{"compound": "reactant complex of the gas-phase reaction Al(CH3CH(CH3)O)(CH3)2 + Si(NH2)(OSiH3)3 → Al(NHSi(OSiH3)3)(CH3CH(CH3)O)(CH3) + CH4", "system": "singlet; second reactant: a molecular model of an amino group on oxide; surface modeled: silicon oxynitride", "method": "ωB97X-D3(BJ)", "S_rel (298 K, 1 bar, separated reactants as zero) [J/(mol K)]": -260.0, "Hirshfeld fragment charge (first reactant) [e]": -0.20}
{"compound": "SiH3N(CH3)2···HCOOH precursor complex on the gas-phase protolysis pathway to SiH3OCHO + HN(CH3)2", "system": "2S+1 = 1", "method": "ωB97X-D3(BJ)", "S_rel (298 K, 1 bar, separated reactants as zero) [J/(mol K)]": -159.6, "Hirshfeld fragment charge (first reactant) [e]": 0.12}
{"compound": "the reactant complex of the gas-phase insertion AlH(CH3)2 + SiH2 → Al(SiH3)(CH3)2", "system": "singlet", "method": "ωB97X-D3(BJ)", "S_rel (298 K, 1 bar, separated reactants as zero) [J/(mol K)]": -170.7, "Al–H bond length (additional bond between the reactants) [Å]": 1.77, "MBO(Al–H) for the additional bond between reactants 1 and 2": 0.39, "C–Si bond length (additional bond between the reactants) [Å]": 2.04, "MBO(C–Si) for the additional bond between reactants 1 and 2": 0.78, "Hirshfeld fragment charge (first reactant) [e]": 0.10}
{"compound": "WHCl4···AlH2Cl product complex formed by gas-phase ligand exchange between WCl5 and AlH3", "system": "spin doublet", "method": "ωB97X-D3(BJ) (ωB97X-V for some structures)", "S_rel (298 K, 1 bar, separated reactants as zero) [J/(mol K)]": -135.3}
{"compound": "TiF3I···AlFI2 product complex formed by gas-phase ligand exchange between TiF4 and AlI3", "system": "2S+1 = 1", "method": "ωB97X-D3(BJ)", "S_rel (298 K, 1 bar, separated reactants as zero) [J/(mol K)]": -158.9, "F–Al bond length (additional bond between the reactants) [Å]": 1.78, "MBO(F–Al) for the additional bond between reactants 1 and 2": 0.66, "Hirshfeld fragment charge (first reactant) [e]": -0.14}
{"compound": "pre-reaction complex of the gas-phase ligand exchange AlF3 + SiH2Cl2 → AlClF2 + SiH2ClF", "system": "2S+1 = 1", "method": "ωB97X-D3(BJ)", "S_rel (298 K, 1 bar, separated reactants as zero) [J/(mol K)]": -146.9, "Hirshfeld fragment charge (first reactant) [e]": -0.27}
{"compound": "the reactant complex of the gas-phase oxidative addition Co(CO)2(NO) + H2O → CoH(OH)(CO)2(NO)", "system": "singlet", "method": "ωB97X-D3(BJ)", "remark": "spin-contaminated", "S_rel (298 K, 1 bar, separated reactants as zero) [J/(mol K)]": -132.5, "Hirshfeld fragment charge (first reactant) [e]": -0.20, "magnitude of the net spin population on the first reactant's atoms": 0.01}
{"compound": "the reactant complex of the gas-phase reaction MoOF4 + SiH(OSiH3)3 → Mo(Si(OSiH3)3)(OH)F4", "system": "singlet; second reactant: a molecular model of a hydride; surface modeled: silica", "method": "ωB97X-D3(BJ)", "S_rel (298 K, 1 bar, separated reactants as zero) [J/(mol K)]": -176.7, "Mo–O bond length (additional bond between the reactants) [Å]": 2.40, "MBO(Mo–O) for the additional bond between reactants 1 and 2": 0.22, "Hirshfeld fragment charge (first reactant) [e]": -0.03}
{"compound": "reactant complex of the gas-phase abstraction Pt(CH3)2(cod) + OH → Pt(cyclo[CH2CH2CHCHCH2CHCHCH])(CH3)2 + H2O", "system": "doublet; cod: 1,5-cyclooctadiene", "method": "ωB97X-D3(BJ)", "S_rel (298 K, 1 bar, separated reactants as zero) [J/(mol K)]": -133.2, "Pt–O bond length (additional bond between the reactants) [Å]": 2.16, "MBO(Pt–O) for the additional bond between reactants 1 and 2": 0.76, "Hirshfeld fragment charge (first reactant) [e]": 0.29, "α minus β electron population on the first reactant's atoms": 0.66}
{"compound": "reactant complex of the gas-phase reaction WCl5 + cyclo[NHSiH2NHSiH2] → W(cyclo[NSiH2NHSiH2])Cl4 + HCl", "system": "doublet; second reactant: a molecular model of a silazane ring of two Si; surface modeled: silicon nitride", "method": "ωB97X-D3(BJ)", "remark": "a structure keeps a stray imaginary mode", "S_rel (298 K, 1 bar, separated reactants as zero) [J/(mol K)]": -176.1}
{"compound": "reactant complex (RC) for the ligand-exchange reaction ScBr3 + SiH3N(CH3)2 → Sc(N(CH3)2)Br2 + SiH3Br in the gas phase", "system": "2S+1 = 1", "method": "ωB97X-D3(BJ)", "S_rel (298 K, 1 bar, separated reactants as zero) [J/(mol K)]": -177.3, "Hirshfeld fragment charge (first reactant) [e]": -0.31}
{"compound": "reactant complex of the gas-phase reaction HfCp2Cl2 + cyclo[OSiH2OSiH2] → Hf(OSiH2OSiH2Cl)Cp2Cl", "system": "singlet; second reactant: a molecular model of a siloxane ring of two Si; surface modeled: silica", "method": "ωB97X-D3(BJ)", "S_rel (298 K, 1 bar, separated reactants as zero) [J/(mol K)]": -174.3, "Cl–Si bond length (additional bond between the reactants) [Å]": 2.75, "MBO(Cl–Si) for the additional bond between reactants 1 and 2": 0.26, "Hirshfeld fragment charge (first reactant) [e]": 0.10}
{"compound": "the reactant complex of the gas-phase oxidative addition RhCl(CO) + HCl → RhHCl2(CO)", "system": "triplet", "method": "ωB97X-D3(BJ)", "S_rel (298 K, 1 bar, separated reactants as zero) [J/(mol K)]": -107.2, "Hirshfeld fragment charge (first reactant) [e]": -0.05, "α minus β electron population on the first reactant's atoms": 1.93}
{"compound": "Rh(CH2CHCH2)(CO)···HCl precursor complex on the gas-phase oxidative-addition pathway to RhH(CH2CHCH2)Cl(CO)", "system": "2S+1 = 1", "method": "ωB97X-D3(BJ)", "S_rel (298 K, 1 bar, separated reactants as zero) [J/(mol K)]": -129.2, "Hirshfeld fragment charge (first reactant) [e]": -0.17}
{"compound": "pre-reaction complex of the gas-phase ligand exchange TaBr5 + Al(C2H5)3 → Ta(C2H5)Br4 + Al(C2H5)2Br", "system": "2S+1 = 1", "method": "ωB97X-D3(BJ)", "S_rel (298 K, 1 bar, separated reactants as zero) [J/(mol K)]": -195.4, "r(Ta-H) for the shorter additional inter-reactant bond [Å]": 2.28, "Mayer bond order of the shorter additional Ta-H bond between the two reactants": 0.13, "tantalum–hydrogen interatomic distance (longer additional reactant–reactant bond) [Å]": 2.29, "Mayer BO (Ta-H, longer additional reactant–reactant bond)": 0.13, "Hirshfeld fragment charge (first reactant) [e]": 0.12}